According to DFT-HSE06, Mg$_2$STe$_6$Zn$_5$ [Cm, #8] (with the lattice vectors of Mg$_2$Cd$_5$STe$_6$) has an average nearest-neighbor distance of 2.703 angstrom and an average nearest-neighbor distance at the 4-coordinate Zn site of 2.754 angstrom.
At the DFT-HSE06 level, NiPd$_2$CuSn$_4$ intermetallic [C2/m, #12] shows a calculated VBM–CBM gap of 0.00 eV.
According to DFT-r2SCAN, Co$_2$Pt$_2$Cu$_3$ intermetallic [C2/m, #12] ((001) plane strained biaxially by +1.5%) has a calculated VBM–CBM gap of 0.00 eV.
At the rVV10 level, C$_{18}$H$_{16}$N$_2$O$_4$ [P-1, #2] (at 1.5 GPa) (remark: doubtful) shows an orientationally averaged effective hole mass (harmonic average) of 4.133 m_e.
At the DFT (LDA) level, Mn$_3$Si (trimanganese silicide) [Pm-3n, #223] (at 2 GPa) shows a density of electronic states g(E) within roughly 0.2 eV on either side of the Fermi level of 1.485 states/eV per atom, an electron spin polarization in an energy window around E$_F$ of 26.32 % and a largest single-site spin moment (m$_{max}$) of 0.405 Bohr magnetons. In the lab, Mn3Si (DO3, Fm-3m) at ambient pressure shows an ordered moment of 1.7 μB (for Mn, B site, neutron diffraction).
At the DFT-r2SCAN level, FePd$_3$Pt$_5$ intermetallic [Imm2, #44] (ferromagnetic order) shows a density of electronic states g(E) within roughly 0.4 eV on either side of the Fermi level of 0.853 states/eV per atom, an electron spin polarization in an energy window around E$_F$ of -11.53 % and a largest single-site spin moment (m$_{max}$) of 3.597 Bohr magnetons.
At the DFT-HSE06 level, WPt$_7$ intermetallic [Fm-3m, #225] shows a lowest optical-branch frequency at the BZ center (negative for an imaginary mode) of -40.77 1/cm.
According to DFT-HSE06, AgCaFTe [P4/nmm, #129] (under uniaxial strain of +1% in the [001] direction) has an average volume per atom of 21.1 Å^3/atom.
At the rev-vdW-DF2 level, ZrHfSnSe$_6$ (zirconium hafnium tin selenide) [P3m1, #156] shows a Hill-averaged shear modulus G$_H$ of 21.41 GPa, a Young's modulus E in the Hill approximation of 52.91 GPa, a second-order elastic constant C$_{11}$ of 110.1 GPa, a second-order elastic constant C$_{12}$ of 24.70 GPa and a second-order elastic constant C$_{13}$ of 10.22 GPa.
At the DFT (LDA) level, tetragonal SrHfO3 [I4/mcm] shows a m$_e$* of 0.60 m_e.
At the DFT-HSE06 level, Zr$_2$Ta$_3$NbN$_2$ (zirconium tantalum niobium nitride) [P4mm, #99] ((001) plane strained biaxially by -0.8%) shows a density of electronic states g(E) within roughly 0.2 eV on either side of the Fermi level of 0.451 states/eV per atom.
According to DFT-HSE06, Na$_4$GaCl$_5$ (sodium gallium chloride) [C2/m, #12] has a calculated direct band gap of 4.902 eV.